{"formula": "MgNi2Ga(110) surface", "sg": "No. 123", "case": "8.3 Å thick film", "xc": "MS-PBEl", "work function φ [eV]": 4.17}
{"formula": "FeIrB", "case": "film with its surfaces parallel to the (100) planes, film thickness ~8 Å, plane indexed on the ordered lattice", "xc": "DFT-PBEsol", "work function φ [eV]": 4.97}
{"formula": "TiMnSb", "sg": "Pnma", "case": "(010) surface, 7.6 Å film", "xc": "DFT-r2SCAN", "remark": "doubtful", "work function φ [eV]": 4.07}
{"formula": "Cu3Al4(11-20) surface", "sg": "No. 160", "case": "4.1 Å thick film", "xc": "DFT-PBEsol", "remark": "doubtful: the cells may differ in a second way, such as a distortion that only some of them made, so their differences needn't come from the stated change", "work function φ [eV]": 4.49}
{"formula": "TiFeCoSn(110) surface", "sg": "No. 216", "case": "8.5 Å thick film", "xc": "DFT (LDA)", "remark": "doubtful", "work function φ [eV]": 4.83}
{"formula": "TbAl2Ge2", "sg": "P-3m1", "case": "(11-20) surface, 8.4 Å film", "xc": "DFT-PBEsol", "work function φ [eV]": 3.88}
{"formula": "MgY3Pd2CuAl2(010) surface", "sg": "No. 38", "case": "6.2 Å thick film", "xc": "r2SCAN+rVV10", "work function φ [eV]": 2.94}
{"formula": "TaNb2O6", "sg": "P42/mnm", "case": "(001) surface, 8.7 Å film", "xc": "r2SCAN+D3(BJ)", "work function φ [eV]": 3.18}
{"formula": "InAsS3", "case": "neutral As-on-S antisite (next to 2 As and 1 In) in a sheet, 20-atom cell", "xc": "SCAN", "remark": "doubtful", "work function φ [eV]": 5.86}
{"formula": "In2Ge(110) surface", "sg": "No. 225", "case": "4.8 Å thick film", "xc": "WC", "work function φ [eV]": 4.11}
{"formula": "CaAgGe2(001) surface", "sg": "No. 62", "case": "11.1 Å thick film", "xc": "DFT (LDA)", "work function φ [eV]": 4.00}
{"formula": "Y2Zr2N3(001) surface", "sg": "No. 12", "case": "16.6 Å thick film", "xc": "GAM", "work function φ [eV]": 3.53}
{"formula": "PtSn2", "sg": "P21/c", "case": "(100) surface, 12.1 Å film", "xc": "r2SCAN-L", "work function φ [eV]": 4.23}
{"formula": "Ca2Ni(001) surface", "sg": "No. 63", "case": "7.9 Å thick film", "xc": "DFT-PBEsol", "work function φ [eV]": 2.66}
{"formula": "Ti2CoNiSi2(010) surface", "sg": "No. 26", "case": "13.8 Å thick film", "xc": "r2SCAN+rVV10", "work function φ [eV]": 3.78}
{"formula": "Sc2NiAl(110) surface", "sg": "No. 123", "case": "6.8 Å thick film", "xc": "DFT-HSE06", "work function φ [eV]": 3.87}
{"formula": "Ta3MoGa2C2", "sg": "P3m1", "case": "(11-20) surface, 6.2 Å film", "xc": "DFT-PBEsol", "work function φ [eV]": 3.94}
{"formula": "Co4Pt5Ni(110) surface", "sg": "No. 123", "case": "5.7 Å thick film", "xc": "DFT-PBEsol", "work function φ [eV]": 5.30}
{"formula": "Ti3W2Zn", "case": "(110) film, about 9 Å thick, with Zr for the outermost Ti", "xc": "BLYP", "work function φ [eV]": 3.21}
{"formula": "TiNb5(100) surface", "sg": "No. 65", "case": "4.6 Å thick film", "xc": "HSEsol", "work function φ [eV]": 4.52}
{"formula": "HfNb11", "sg": "Cmmm", "case": "(010) surface, 13.9 Å film", "xc": "DFT-PBEsol", "work function φ [eV]": 4.63}
{"formula": "Au5In2(001) surface", "sg": "No. 15", "case": "3.8 Å thick film", "xc": "HISS", "work function φ [eV]": 3.88}
{"formula": "V8Au(100) surface", "sg": "No. 139", "case": "8.9 Å thick film", "xc": "DFT-r2SCAN", "remark": "doubtful", "work function φ [eV]": 3.61}
{"formula": "tantalum diarsenide(101) surface", "sg": "No. 139", "case": "9.5 Å thick film", "xc": "DFT-r2SCAN", "work function φ [eV]": 4.92}
{"formula": "SrCa2MgAu4(10-10) surface", "sg": "No. 166", "case": "4.3 Å thick film", "xc": "DFT-HSE06", "work function φ [eV]": 2.60}
{"formula": "FePt2", "sg": "I4/mmm", "case": "(001) surface, 5.7 Å film", "xc": "DFT-r2SCAN", "work function φ [eV]": 5.11}
{"formula": "TiIrAl2", "case": "film with its surfaces parallel to the (100) planes, ca. 8 Å thick, outermost aluminum exchanged for germanium", "xc": "DFT-HSE06", "work function φ [eV]": 4.40}
{"formula": "Au12Ge(001) surface", "sg": "No. 204", "case": "11.5 Å thick film", "xc": "HISS", "work function φ [eV]": 5.01}
{"formula": "Ta2NbWRu2(100) surface", "sg": "No. 65", "case": "4.4 Å thick film", "xc": "HISS", "work function φ [eV]": 4.50}
{"formula": "Ti3Nb3GeSi2(10-10) surface", "sg": "No. 189", "case": "5.9 Å thick film", "xc": "rev-vdW-DF2", "work function φ [eV]": 4.14}
{"formula": "Ir4Co(110) surface", "sg": "No. 87", "case": "4.2 Å thick film", "xc": "DFT-r2SCAN", "remark": "doubtful", "work function φ [eV]": 5.03}
{"formula": "Au4Cu5Zn(100) surface", "sg": "No. 12", "case": "13.4 Å thick film", "xc": "DFT-PBEsol", "work function φ [eV]": 4.79}